First-principles data

compound  space group  case  method  result
Pb3SnSeTe2S  Pmm2, #25  +1.6% (001) biaxial strain  PET-OMAD-S (machine-learned potential)  energy relative to the unstrained cell 3.707 meV/atom; mean in-plane stress, positive in tension 1.215 GPa
N2O  Pnma, #62  [001]–[100] shear strain: +2.25%  r2SCAN+D3(BJ)  mean electron effective mass 1.93 electron masses